DFT results

Calculations on a substrate-free Hf0.5Zr0.5O2 film 6 cation layers thick, cut parallel to the (100) plane of the antipolar Pbca crystal ((hkl) in the 10.0 × 5.2 × 5.1 Å cell setting, Hf/Zr ordered in alternate planes, in-plane ε_xx = ε_yy = +3%, no adsorbates) with one-shot HSE06 on r2SCAN+rVV10 orbitals and geometries (remark: not checked against measurements; the k-mesh can miss a band edge) yield an electron affinity from the bulk CBM, averaged over both surfaces of 3.17 eV.
Calculations on an M-phase (P21/c) HfO2 (100) film with 6 layers of metal ions and vacuum on both sides (biaxial strain ε = -1.5%, bare surfaces) with r2SCAN+rVV10 (remark: not checked against measurements; the k-mesh can miss a band edge) yield an electron affinity from the bulk CBM, averaged over both surfaces of 3.22 eV.
Calculations on a free-standing (-111) film of 10 cation layers cut from monoclinic (P21/c) ZrO2 (bare) with one-shot HSE06 on r2SCAN+rVV10 orbitals and geometries (remark: not checked against measurements; the k-mesh can miss a band edge) yield an electron affinity from the bulk CBM, averaged over both surfaces of 2.59 eV.